Computed values

compound	space group	case	method	WF [eV]
PtNi3	C2/m	(100) surface, 8.5 Å film	DFT-PBE	5.22